DFT results

1. ordered Ga0.8Al0.2P (#82), (100)-oriented surface, 8.7 Å film: PBE+D3 VBM depth below vacuum 4.50 eV
2. GaS, neutral S_Ga center in a sheet, 36-atom cell: HSE06@PBE (remark: doubtful) VBM depth below vacuum 6.51 eV
3. Pd2TeSe3 (P21), sheet, 2 layers: optB88-vdW (remark: doubtful) VBM depth below vacuum 4.91 eV
4. GeSi2C2Sn (#119), (100)-oriented surface, 3.5 Å film: r2SCAN VBM depth below vacuum 3.93 eV
5. MgSiAs2, (11-20) film, about 10 Å thick (on the ordered crystal's own axes), with Sb for the outermost As: PBEsol VBM depth below vacuum 4.63 eV
6. CdHgSTe (#156), (11-20)-oriented surface, 8.7 Å film: LDA VBM depth below vacuum 5.63 eV
7. rutile-type SiO2, (110)-oriented surface, 8.9 Å film: PBE+D3 VBM depth below vacuum 7.58 eV; vs experiment: SiO2 (amorphous): ionisation energy = 9.4 eV
8. B1 KCl, (001)-oriented surface, 12.5 Å film: LDA VBM depth below vacuum 6.44 eV; vs experiment: KCl (Fm-3m): ionisation energy = 8.72 eV (photoelectric threshold)
9. ordered Mg0.5Cd0.5Cl2 (#13), sheet, 2 layers: PBE0@PBE VBM depth below vacuum 9.31 eV
10. Pb3SSeTe (P3m1), (11-20) surface, 6.5 Å film: PBEsol VBM depth below vacuum 4.56 eV
11. Hg2Zn3S5 (R3m), (11-20) surface, 3.9 Å film: HSEsol VBM depth below vacuum 6.48 eV
12. ordered GeS0.5Te0.5 (#8), (010)-oriented surface, 13.9 Å film: HSE03 (remark: doubtful: the k-points may have missed a band edge, or a crossing of bands) VBM depth below vacuum 4.93 eV